Calculated properties

S1 Se5 Y6 in C2/m was studied in r2SCAN meta-GGA, where its Y 4d partial density of states at the Fermi level per eV per Y atom equals 0.50, its Se 4p partial density of states at the Fermi level per eV per Se atom equals 0.047 and its S 3p partial density of states at the Fermi level per eV per S atom equals 0.023.
ZrGeSb in P4/nmm was studied in r2SCAN meta-GGA, where its Zr 4d partial density of states at the Fermi level per eV per Zr atom equals 0.52, its Ge 4s partial density of states at the Fermi level per eV per Ge atom equals 0.017, its Ge 4p partial density of states at the Fermi level per eV per Ge atom equals 0.15, its Sb 5s partial density of states at the Fermi level per eV per Sb atom equals 0.010 and its Sb 5p partial density of states at the Fermi level per eV per Sb atom equals 0.22.
Ga6 Pt4 Sr1 in P-6m2 was studied in r2SCAN meta-GGA, where its Sr 4d partial density of states at the Fermi level per eV per Sr atom equals 0.30, its Pt 5d partial density of states at the Fermi level per eV per Pt atom equals 0.27, its Ga 4s partial density of states at the Fermi level per eV per Ga atom equals 0.095 and its Ga 4p partial density of states at the Fermi level per eV per Ga atom equals 0.31.
Within r2SCAN meta-GGA, Al4 Ir1 Ni1 Sc2 in Amm2 is found to have a Sc 3d partial density of states at the Fermi level per eV per Sc atom of 0.87, a Ni 3d partial density of states at the Fermi level per eV per Ni atom of 0.35, an Ir 5d partial density of states at the Fermi level per eV per Ir atom of 0.33 and an Al 3p partial density of states at the Fermi level per eV per Al atom of 0.36.
HfNi12Zn3 in P4/mmm was studied in r2SCAN meta-GGA, where its Hf 5d partial density of states at the Fermi level per eV per Hf atom equals 0.27, its Ni 3d partial density of states at the Fermi level per eV per Ni atom equals 0.66 and its Zn 3d partial density of states at the Fermi level per eV per Zn atom equals 0.022.
Within r2SCAN meta-GGA, Mg4InSn in P4/mmm is found to have an In 5s partial density of states at the Fermi level per eV per In atom of 0.023, an In 5p partial density of states at the Fermi level per eV per In atom of 1.02, a Sn 5s partial density of states at the Fermi level per eV per Sn atom of 0.009 and a Sn 5p partial density of states at the Fermi level per eV per Sn atom of 0.40.
Within r2SCAN meta-GGA, Mn1 Zr3 in Immm is found to have a Zr 4d partial density of states at the Fermi level per eV per Zr atom of 0.94 and a Mn 3d partial density of states at the Fermi level per eV per Mn atom of 0.39.
Co4 La8 Mg1 in C2/m was studied in r2SCAN meta-GGA, where its La 5d partial density of states at the Fermi level per eV per La atom equals 0.85, its La 4f partial density of states at the Fermi level per eV per La atom equals 0.081 and its Co 3d partial density of states at the Fermi level per eV per Co atom equals 0.25.
ordered Hf0.5Ti0.5Zn in P4/mmm was studied in r2SCAN meta-GGA, where its Hf 5d partial density of states at the Fermi level per eV per Hf atom equals 0.34, its Ti 3d partial density of states at the Fermi level per eV per Ti atom equals 0.47 and its Zn 3d partial density of states at the Fermi level per eV per Zn atom equals 0.007.
Mn1 Ni1 O6 Ta1 in P4_2nm was studied in r2SCAN+U, where its Ni 3d partial density of states at the Fermi level per eV per Ni atom equals 0.084, its Mn 3d partial density of states at the Fermi level per eV per Mn atom equals 0.022, its Ta 5d partial density of states at the Fermi level per eV per Ta atom equals 0.008 and its O 2p partial density of states at the Fermi level per eV per O atom equals 0.051.
Within r2SCAN meta-GGA, O4 Rh1 Ru1 in Cmmm is found to have a Rh 4d partial density of states at the Fermi level per eV per Rh atom of 0.39, a Ru 4d partial density of states at the Fermi level per eV per Ru atom of 0.43 and an O 2p partial density of states at the Fermi level per eV per O atom of 0.15.
Within r2SCAN meta-GGA, Mg2AgGa3 in Pmm2 is found to have an Ag 4d partial density of states at the Fermi level per eV per Ag atom of 0.054, a Ga 4s partial density of states at the Fermi level per eV per Ga atom of 0.095 and a Ga 4p partial density of states at the Fermi level per eV per Ga atom of 0.37.
Ba2 Ga1 Ge4 Zn3 in P-4m2 was studied in r2SCAN meta-GGA, where its Ba 5d partial density of states at the Fermi level per eV per Ba atom equals 0.12, its Zn 3d partial density of states at the Fermi level per eV per Zn atom equals 0.010, its Ga 4s partial density of states at the Fermi level per eV per Ga atom equals 0.054, its Ga 4p partial density of states at the Fermi level per eV per Ga atom equals 0.068, its Ge 4s partial density of states at the Fermi level per eV per Ge atom equals 0.027 and its Ge 4p partial density of states at the Fermi level per eV per Ge atom equals 0.28.
Within r2SCAN meta-GGA, Cu1 Pd2 S4 in Fd-3m is found to have a Cu 3d partial density of states at the Fermi level per eV per Cu atom of 0.20, a Pd 4d partial density of states at the Fermi level per eV per Pd atom of 0.72 and a S 3p partial density of states at the Fermi level per eV per S atom of 0.51.
Mn1 Ru5 V6 in Immm was studied in r2SCAN meta-GGA, where its V 3d partial density of states at the Fermi level per eV per V atom equals 1.15, its Mn 3d partial density of states at the Fermi level per eV per Mn atom equals 0.73 and its Ru 4d partial density of states at the Fermi level per eV per Ru atom equals 0.60.
Ag1 Al1 Mg1 in Imma was studied in r2SCAN meta-GGA, where its Ag 4d partial density of states at the Fermi level per eV per Ag atom equals 0.035 and its Al 3p partial density of states at the Fermi level per eV per Al atom equals 0.27.
Ga7 La3 Ni4 in C2/m was studied in r2SCAN meta-GGA, where its La 5d partial density of states at the Fermi level per eV per La atom equals 0.69, its La 4f partial density of states at the Fermi level per eV per La atom equals 0.086, its Ni 3d partial density of states at the Fermi level per eV per Ni atom equals 0.45, its Ga 4s partial density of states at the Fermi level per eV per Ga atom equals 0.049 and its Ga 4p partial density of states at the Fermi level per eV per Ga atom equals 0.41.
La3 Ni1 Pt2 in Pnma was studied in r2SCAN meta-GGA, where its La 5d partial density of states at the Fermi level per eV per La atom equals 0.85, its La 4f partial density of states at the Fermi level per eV per La atom equals 0.083, its Ni 3d partial density of states at the Fermi level per eV per Ni atom equals 0.33 and its Pt 5d partial density of states at the Fermi level per eV per Pt atom equals 0.13.
Ga1 Ge3 La2 Pt4 in P-4m2 was studied in r2SCAN meta-GGA, where its La 5d partial density of states at the Fermi level per eV per La atom equals 0.71, its La 4f partial density of states at the Fermi level per eV per La atom equals 0.081, its Pt 5d partial density of states at the Fermi level per eV per Pt atom equals 0.32, its Ga 4s partial density of states at the Fermi level per eV per Ga atom equals 0.033, its Ga 4p partial density of states at the Fermi level per eV per Ga atom equals 0.46 and its Ge 4s partial density of states at the Fermi level per eV per Ge atom equals 0.028.
Within r2SCAN meta-GGA, Pd3 Pt1 Sn1 in Pnma is found to have a Pd 4d partial density of states at the Fermi level per eV per Pd atom of 0.30, a Pt 5d partial density of states at the Fermi level per eV per Pt atom of 0.55, a Sn 5s partial density of states at the Fermi level per eV per Sn atom of 0.081 and a Sn 5p partial density of states at the Fermi level per eV per Sn atom of 0.20.
Al1 Co1 Nb1 Ru1 in F-43m was studied in r2SCAN meta-GGA, where its Nb 4d partial density of states at the Fermi level per eV per Nb atom equals 0.45, its Co 3d partial density of states at the Fermi level per eV per Co atom equals 0.35, its Ru 4d partial density of states at the Fermi level per eV per Ru atom equals 0.29 and its Al 3p partial density of states at the Fermi level per eV per Al atom equals 0.19.
Within r2SCAN meta-GGA, Au3 Ta1 in P-6m2 is found to have a Ta 5d partial density of states at the Fermi level per eV per Ta atom of 0.84 and an Au 5d partial density of states at the Fermi level per eV per Au atom of 0.087.
Ga3 La2 Mg1 in Fmmm was studied in r2SCAN meta-GGA, where its La 5d partial density of states at the Fermi level per eV per La atom equals 1.11, its La 4f partial density of states at the Fermi level per eV per La atom equals 0.073, its Ga 4s partial density of states at the Fermi level per eV per Ga atom equals 0.012 and its Ga 4p partial density of states at the Fermi level per eV per Ga atom equals 0.36.
Within r2SCAN+rVV10, Br4 Eu1 Sn1 in R-3m is found to have a Eu 5d partial density of states at the Fermi level per eV per Eu atom of 0.004, a Eu 4f partial density of states at the Fermi level per eV per Eu atom of 0.99, a Sn 5s partial density of states at the Fermi level per eV per Sn atom of 0.00, a Sn 5p partial density of states at the Fermi level per eV per Sn atom of 0.006 and a Br 4p partial density of states at the Fermi level per eV per Br atom of 0.004.
Within r2SCAN meta-GGA, Ba4AgZr3O12 in Im-3m is found to have an Ag 4d partial density of states at the Fermi level per eV per Ag atom of 1.03, a Ba 5d partial density of states at the Fermi level per eV per Ba atom of 0.002, a Zr 4d partial density of states at the Fermi level per eV per Zr atom of 0.062 and an O 2p partial density of states at the Fermi level per eV per O atom of 0.15.
Heusler Rh2MnGe in Fm-3m was studied in r2SCAN meta-GGA, where its Rh 4d partial density of states at the Fermi level per eV per Rh atom equals 0.30, its Mn 3d partial density of states at the Fermi level per eV per Mn atom equals 0.10, its Ge 4s partial density of states at the Fermi level per eV per Ge atom equals 0.025 and its Ge 4p partial density of states at the Fermi level per eV per Ge atom equals 0.24.
Ba2Pt6SiP in R-3m was studied in r2SCAN meta-GGA, where its Ba 5d partial density of states at the Fermi level per eV per Ba atom equals 0.29, its Pt 5d partial density of states at the Fermi level per eV per Pt atom equals 0.26, its Si 3p partial density of states at the Fermi level per eV per Si atom equals 0.40 and its P 3p partial density of states at the Fermi level per eV per P atom equals 0.14.
Ag1 Au1 Sc2 in P4/mmm was studied in r2SCAN meta-GGA, where its Sc 3d partial density of states at the Fermi level per eV per Sc atom equals 0.87, its Ag 4d partial density of states at the Fermi level per eV per Ag atom equals 0.080 and its Au 5d partial density of states at the Fermi level per eV per Au atom equals 0.078.
As1 S1 Sn3 Te1 in P2_1/m was studied in r2SCAN+rVV10, where its Sn 5s partial density of states at the Fermi level per eV per Sn atom equals 0.13, its Sn 5p partial density of states at the Fermi level per eV per Sn atom equals 0.16, its As 4s partial density of states at the Fermi level per eV per As atom equals 0.027, its As 4p partial density of states at the Fermi level per eV per As atom equals 0.42, its Te 5s partial density of states at the Fermi level per eV per Te atom equals 0.022 and its Te 5p partial density of states at the Fermi level per eV per Te atom equals 0.40.
Within r2SCAN+rVV10, Bi2 Ga2 In3 in C2/m is found to have an In 5s partial density of states at the Fermi level per eV per In atom of 0.14, an In 5p partial density of states at the Fermi level per eV per In atom of 0.26, a Ga 4s partial density of states at the Fermi level per eV per Ga atom of 0.093, a Ga 4p partial density of states at the Fermi level per eV per Ga atom of 0.28, a Bi 6s partial density of states at the Fermi level per eV per Bi atom of 0.051 and a Bi 6p partial density of states at the Fermi level per eV per Bi atom of 0.39.
In1 Se3 Sn2 in Immm was studied in r2SCAN+rVV10, where its In 5s partial density of states at the Fermi level per eV per In atom equals 0.39, its In 5p partial density of states at the Fermi level per eV per In atom equals 0.096, its Sn 5s partial density of states at the Fermi level per eV per Sn atom equals 0.043, its Sn 5p partial density of states at the Fermi level per eV per Sn atom equals 0.12 and its Se 4p partial density of states at the Fermi level per eV per Se atom equals 0.16.
Within r2SCAN meta-GGA, Ba2 Cu1 Ga3 In4 in P-4m2 is found to have a Ba 5d partial density of states at the Fermi level per eV per Ba atom of 0.34, a Cu 3d partial density of states at the Fermi level per eV per Cu atom of 0.10, an In 5s partial density of states at the Fermi level per eV per In atom of 0.050, an In 5p partial density of states at the Fermi level per eV per In atom of 0.29, a Ga 4s partial density of states at the Fermi level per eV per Ga atom of 0.027 and a Ga 4p partial density of states at the Fermi level per eV per Ga atom of 0.24.